First-principles data

film of bcc lithium(110) on cubic YAG(110); r2SCAN+rVV10 with HSE06 band edges (remark: this method failed a lab check: a barrier's change between two metals on one substrate); n-type SBH: 1.34 eV; p-type SBH: 4.91 eV